Calculated properties

We ran HSEsol on the (110) face of Ga<sub>3</sub>Co<sub>2</sub>Mn (space group P4/mmm, tetragonal) (thickness t = 3.9 Å) and found that its theoretical electronic band gap is 0.00 eV.
We ran LDA on the (010) face of PtCs<sub>4</sub>O<sub>4</sub> (space group C2/m, monoclinic) (thickness t = 13.2 Å) and found that its theoretical electronic band gap is 0.00 eV.
When the (001) face of InKGe<sub>2</sub>O<sub>6</sub> (space group C2/c, monoclinic) (thickness t = 10.9 Å) is calculated with HSE06, the theoretical electronic band gap is 3.03 eV.
When the (110) surface of RuRhPt2Al4 (space group P4mm) (8.7 Å film) is calculated with r²SCAN, the theoretical electronic band gap is 0.00 eV.
We ran r²SCAN on the (100) face of BaCaCdAsBi (space group Cmc2<sub>1</sub>, orthorhombic) (thickness t = 6.8 Å) and found that its theoretical electronic band gap is 0.65 eV.
When GaAl<sub>2</sub>Cu<sub>2</sub>NiZrSc<sub>2</sub> (space group Amm2, orthorhombic) is calculated with PBEsol, the theoretical electronic band gap is 0.00 eV.
When the (001) surface of NiCu (space group I41/amd) (5.2 Å film) is calculated with r²SCAN, the theoretical electronic band gap is 0.00 eV.
We ran r²SCAN+rVV10 on the (110) face of RhCrTi<sub>2</sub> (space group P4/mmm, tetragonal) (thickness t = 4.2 Å) and found that its theoretical electronic band gap is 0.00 eV.
We ran PBEsol on GaYCO (space group C2/m, monoclinic) and found that its theoretical electronic band gap is 0.88 eV.
When MoMnNb<sub>4</sub> (space group P2/m, monoclinic) is calculated with r²SCAN, the theoretical electronic band gap is 0.00 eV.
We ran HISS on orthorhombic SiAs<sub>2</sub> and found that its theoretical electronic band gap is 1.92 eV.
When PtHgCl<sub>6</sub> (space group C2/m, monoclinic) is calculated with r²SCAN, the theoretical electronic band gap is 1.54 eV.